Simulation summary

Q: What does PBE+D3(BJ) give for PtSnS$_{2}$Se$_{2}$ [Pm]?
A: The lowest optical-branch frequency at the BZ center (negative for an imaginary mode) is 91.71 cm-1.

Task: estimate the MACE-MPA-0 (machine-learned potential) result for Zr$_{2}$O$_{2}$STe [P2$_{1}$].
Answer: lowest optical-branch frequency at the BZ center (negative for an imaginary mode) 101.7 cm-1

Task: estimate the DFT (PBEsol) result for ZnHgCdS$_{3}$ [P3m1].
Answer: lowest optical-branch frequency at the BZ center (negative for an imaginary mode) 25.81 cm-1

Q: What does DFT (PBE) give for IrNi2Au [Pmmm]?
A: The lowest optical-branch frequency at the BZ center (negative for an imaginary mode) is 79.37 cm-1.

Task: estimate the PET-OMAD-S+D3(BJ) (machine-learned potential) result for ZnSiN2 [R3m].
Answer: lowest optical-branch frequency at the BZ center (negative for an imaginary mode) 174.0 cm-1

Task: estimate the PET-OMat-S (machine-learned potential) result for β-tin nitride [P6$_{3}$/m].
Answer: lowest optical-branch frequency at the BZ center (negative for an imaginary mode) -148.7 cm-1

Q: What does DFT (PBE) give for NiRuSi$_{4}$ [P4/mmm]?
A: The lowest optical-branch frequency at the BZ center (negative for an imaginary mode) is 121.8 cm-1.

Q: What does MACE-MPA-0 (machine-learned potential) give for WTiGe$_{2}$Si$_{2}$ [C2]?
A: The lowest optical-branch frequency at the BZ center (negative for an imaginary mode) is 107.5 cm-1.

Q: What does DFT (PBE) give for TiSiC$_{2}$ [R3m]?
A: The lowest optical-branch frequency at the BZ center (negative for an imaginary mode) is 169.1 cm-1.

Q: What does PET-MAD-S 1.6 (machine-learned potential) give for AlInScN$_{3}$ [P3m1]?
A: The lowest optical-branch frequency at the BZ center (negative for an imaginary mode) is 144.4 cm-1.

Q: What does PET-MAD-S 1.6 (machine-learned potential) give for GaIn$_{2}$PAs$_{2}$ [Cm]?
A: The lowest optical-branch frequency at the BZ center (negative for an imaginary mode) is 63.05 cm-1.

Q: What does DFT (PBEsol) give for ordered Sn$_{0.5}$Ge$_{0.25}$Si$_{0.25}$ [R3m]?
A: The lowest optical-branch frequency at the BZ center (negative for an imaginary mode) is 45.43 cm-1.

Task: estimate the MACE-MPA-0 (machine-learned potential) result for Mo$_{5}$W$_{2}$ [C2/m].
Answer: lowest optical-branch frequency at the BZ center (negative for an imaginary mode) 141.9 cm-1

Q: What does DFT (LDA) give for MgAg2 [Immm]?
A: The lowest optical-branch frequency at the BZ center (negative for an imaginary mode) is 113.0 cm-1.

Task: estimate the DFT (PBEsol) result for MnVB$_{2}$ [Amm2].
Answer: lowest optical-branch frequency at the BZ center (negative for an imaginary mode) 258.0 cm-1

Q: What does PET-OMat-S (machine-learned potential) give for Ti$_{2}$FeP$_{2}$Cl$_{2}$ [Cm]?
A: The lowest optical-branch frequency at the BZ center (negative for an imaginary mode) is 119.0 cm-1.